We ran r²SCAN ΔSCF on HSE06 geometries on the mean line of the regular Ga atoms inside the GaSb in a stack of Al2O3/GaSb(001) stack (Ga-terminated substrate) (remark: one small model of the interface) and found that its Ga 2p BE shift with respect to GaCl3 vapour (energy zero: GaSb valence band maximum for the solid, vacuum level for the vapour) is -9.15 eV.